{"compound": "MgSiO3", "space_group": "#155", "expt.": "MgSiO3 (perovskite, Pnma): shear modulus 177 GPa (298 K, Brillouin scattering); MgSiO3 (phase not stated): Young's modulus 90 GPa (ceramic)", "method": "MACE-MPA-0 (machine-learned potential)", "G_VRH [GPa]": 117.1, "VRH-averaged elastic modulus E [GPa]": 295.1, "elastic constant C11 [GPa]": 355.7, "elastic constant C12 [GPa]": 151.6, "elastic constant C13 [GPa]": 101.7, "elastic constant C33 [GPa]": 426.0}
{"compound": "Cd6Zn4S6TeSe3", "space_group": "#1", "method": "PET-OMAD-S (machine-learned potential)", "G_VRH [GPa]": 20.73, "VRH-averaged elastic modulus E [GPa]": 55.70, "Γ-point frequency of the computational cell's topmost phonon branch [1/cm]": 306.0, "E_mix (ref. Cd3Zn2S3Se2 and Cd3Zn2S3Te2, both Cm) [meV atom⁻¹]": 0.633, "Hill-averaged Poisson ratio": 0.344, "longitudinal wave velocity of the polycrystalline aggregate [km s⁻¹]": 4.115}
{"compound": "ordered Al0.5In0.5N", "space_group": "#115", "method": "r2SCAN meta-GGA", "G_VRH [GPa]": 84.84, "VRH-averaged elastic modulus E [GPa]": 218.8, "E_mix (ref. InN and AlN, both F-43m) [meV atom⁻¹]": 62.26, "Hill-averaged Poisson ratio": 0.289, "longitudinal wave velocity of the polycrystalline aggregate [km s⁻¹]": 7.203, "isotropic aggregate V_S [km s⁻¹]": 3.922}
{"compound": "GeHfN2O", "space_group": "Cm", "method": "SevenNet-l3i5 (machine-learned potential)", "G_VRH [GPa]": 44.13, "VRH-averaged elastic modulus E [GPa]": 113.5, "Γ-point frequency of the computational cell's topmost phonon branch [1/cm]": 829.8, "Hill-averaged Poisson ratio": 0.285, "longitudinal wave velocity of the polycrystalline aggregate [km s⁻¹]": 4.904, "isotropic aggregate V_S [km s⁻¹]": 2.687}
{"compound": "Cd3Hg5Zn2Te10", "space_group": "#1", "method": "PET-OMAD-S (machine-learned potential)", "G_VRH [GPa]": 13.91, "VRH-averaged elastic modulus E [GPa]": 37.55, "Γ-point frequency of the computational cell's topmost phonon branch [1/cm]": 176.9, "E_mix (ref. Cd4ZnTe5 and Hg4ZnTe5, both Cm) [meV atom⁻¹]": 1.935}
{"compound": "CoCu3", "space_group": "R-3m", "method": "MACE-MPA-0 (machine-learned potential)", "G_VRH [GPa]": 55.03, "VRH-averaged elastic modulus E [GPa]": 145.9, "elastic constant C11 [GPa]": 246.9, "elastic constant C12 [GPa]": 108.3, "elastic constant C13 [GPa]": 74.36, "elastic constant C33 [GPa]": 247.0}
{"compound": "CdMg5Se6", "space_group": "#156", "method": "SevenNet-0 (machine-learned potential)", "G_VRH [GPa]": 18.33, "VRH-averaged elastic modulus E [GPa]": 48.56, "elastic constant C11 [GPa]": 73.57, "elastic constant C12 [GPa]": 37.05, "elastic constant C13 [GPa]": 30.42, "elastic constant C33 [GPa]": 73.72}
{"compound": "MnFe3", "space_group": "#166", "method": "MEAM (force field)", "G_VRH [GPa]": 41.55, "VRH-averaged elastic modulus E [GPa]": 114.9, "elastic constant C11 [GPa]": 243.6, "elastic constant C12 [GPa]": 132.2, "elastic constant C13 [GPa]": 112.5, "elastic constant C33 [GPa]": 263.5}
{"compound": "Y4PN3", "space_group": "#221", "method": "PET-OMat-S (machine-learned potential)", "G_VRH [GPa]": 86.86, "VRH-averaged elastic modulus E [GPa]": 210.5, "Γ-point frequency of the computational cell's topmost phonon branch [1/cm]": 406.2, "Hill-averaged Poisson ratio": 0.212, "longitudinal wave velocity of the polycrystalline aggregate [km s⁻¹]": 6.733, "isotropic aggregate V_S [km s⁻¹]": 4.071}
{"compound": "Ca2TiSnO6", "space_group": "#123", "method": "rigid-ion Morse (force field)", "G_VRH [GPa]": 98.54, "VRH-averaged elastic modulus E [GPa]": 247.2, "elastic constant C11 [GPa]": 302.4, "elastic constant C12 [GPa]": 104.3, "elastic constant C13 [GPa]": 99.02, "elastic constant C33 [GPa]": 300.7}
{"compound": "ScTi3N4", "space_group": "Cmmm", "method": "GFN1-xTB (tight binding)", "G_VRH [GPa]": 91.27, "VRH-averaged elastic modulus E [GPa]": 233.3}
{"compound": "YScIn2N4", "space_group": "#12", "method": "DFT (PBE)", "G_VRH [GPa]": 86.67, "VRH-averaged elastic modulus E [GPa]": 221.3, "Hill-averaged Poisson ratio": 0.277, "longitudinal wave velocity of the polycrystalline aggregate [km s⁻¹]": 6.494, "isotropic aggregate V_S [km s⁻¹]": 3.609}